We ran MACE-MPA-0 (machine-learned potential) on the (110) facet of B2 AuMg (Pm-3m) (film 9.2 angstroms in thickness) and found that its surface energy per unit area is 0.7 J/m^2.

When Co substituting for Os in ZrOs (Pm-3m) (25% Co) is calculated with DFT (r2SCAN), the average DOS within approximately ±0.4 eV of the Fermi level is 0.347 states/eV per atom, the near-EF spin polarization is 40.19 %, the net μ_spin per cell is 1.209 μB and the highest spin magnetic moment among all atomic sites is 1.605 μB.

When IrSbTe (Pca21) is calculated with HSE06@PBE, the theoretical E_gap is 1.1 eV.

When the neutral Ga vacancy (V_Ga) in GaInSSe (P-6m2) (32-atom supercell, elemental reference states) is calculated with MACE-MPA-0+D3(BJ) (machine-learned potential), the E_form is 2.6 eV.

We ran DFT (PBE) on a (001) film of In (ca. 12 Å thick) and found that its electron work function is 3.9 eV.

We ran HSE06@PBE on Te substituting for Se in Pb4SeS3 (Pm-3m) (1 in 4) and found that its theoretical largest spacing between adjacent energy levels near the Fermi level is 0.482 eV and its theoretical HOMO-LUMO energy gap ΔEHL is 0.482 eV.

We ran DFT (r2SCAN) on the Li-Mg-Bi compound Li4Mg3Bi (Im-3m) and found that its atomic volume is 20 Å^3/atom.

When Pd4Ni2Sn3 (Amm2) is calculated with optB88-vdW, the heat of formation is -0.3 eV per atom.

When TiCl4 (titanium chloride) (P2/c) is calculated with DFT-LDA, the heat of formation is -2.0 eV per atom.

When a sheet of ZrSnS4 (P2/m) (5 layers) is calculated with optB88-vdW, the electron work function is 6.6 eV.

When Hf2S7SeSn2 (Cm) is calculated with DFT (PBEsol), the theoretical largest spacing between adjacent energy levels near the Fermi level is 0.217 eV and the theoretical HOMO-LUMO energy gap ΔEHL is 0.217 eV.

When HfTaMoNb2C5 (Imm2) is calculated with DFT (PBE), the atomic volume is 11 Å^3/atom.